Computed values

Task: estimate the GGA-PBEsol result for Ag1 Ba1 Zn6 [No. 123] (remark: without LO-TO splitting).
Answer: highest zone-center phonon frequency 191 cm-1

Task: estimate the PET-OMat-S (machine-learned potential) result for Ti3Pt4 [I4/mmm] (remark: without LO-TO splitting).
Answer: highest zone-center phonon frequency 261 cm-1

Task: estimate the GFN1-xTB (tight binding) result for Mg1 Pb5 Se1 Te5 [No. 156] (remark: without LO-TO splitting).
Answer: highest zone-center phonon frequency 210 cm-1

Q: What does rVV10 give for C2F6Hg2O6S2 [P-1] (at 3 GPa) (remark: without LO-TO splitting)?
A: The highest zone-center phonon frequency is 1175 cm-1.

Q: What does GGA-PBEsol give for Au1 I1 O2 Pb2 [No. 166] (remark: without LO-TO splitting)?
A: The highest zone-center phonon frequency is 563 cm-1.

Q: What does HSE06+D3(BJ) give for C5H4N2O2 [P21/m] (remark: without LO-TO splitting)?
A: The highest zone-center phonon frequency is 3261 cm-1.

Task: estimate the r²SCAN+rVV10 result for Ti2ZrMoS8 [P2/m] (remark: doubtful; without LO-TO splitting).
Answer: highest zone-center phonon frequency 384 cm-1

Q: What does SevenNet-l3i5 (machine-learned potential) give for B1 Co2 [No. 70] (remark: without LO-TO splitting)?
A: The highest zone-center phonon frequency is 528 cm-1.

Q: What does GGA-PBEsol give for Mo1 Nb2 V1 [No. 123] (remark: without LO-TO splitting)?
A: The highest zone-center phonon frequency is 267 cm-1.

Q: What does GGA-PBEsol give for Cu4 Ge1 Mg2 Zr1 [No. 123] (remark: without LO-TO splitting)?
A: The highest zone-center phonon frequency is 315 cm-1.

Task: estimate the PET-OMAD-S (machine-learned potential) result for Pt3 Ru1 Si4 Zr2 [No. 115] (remark: without LO-TO splitting).
Answer: highest zone-center phonon frequency 464 cm-1

Task: estimate the GFN1-xTB (tight binding) result for MoCo3Si4 [R3] (remark: without LO-TO splitting).
Answer: highest zone-center phonon frequency 397 cm-1